{"compound": "gaseous Zn(NiPr2)⁺", "system": "triplet, cation of: (diisopropylamido)zinc", "method": "ωB97X-D3(BJ)", "remark": "a ground state's spin is unsure; the ion is at best metastable", "distance between the zinc and nitrogen atoms [Å]": 2.042}
{"compound": "gaseous Zn(NMe2)2⁻", "system": "doublet, anion of: bis(dimethylamido)zinc", "method": "ωB97X-D3(BJ)", "remark": "the ion is at best metastable", "distance from the zinc centre to a ligand nitrogen atom [Å]": 1.937, "N–Zn–N interatomic angle [°]": 116}